DFT results

## tin diselenide (SnSe2) in I-42d
SevenNet-l3i5 (machine-learned potential) results
E_f: -0.33 eV/atom
lab value: SnSe2 (P-3m1): formation enthalpy = -124.7 kJ/mol (298 K)

## NiPd in P-3m1, 4 + 4 superlattice
PET-OMat-S (machine-learned potential) results
E_f: 0.09 eV/atom

## Ag4CoCuSn2 in Pm, 1 + 1 superlattice
r2SCAN results
remark: doubtful: it includes the strain energy of another functional's geometry
E_f: 0.19 eV/atom

## MgSO in R3m
MACE-MPA-0 (machine-learned potential) results
E_f: -1.39 eV/atom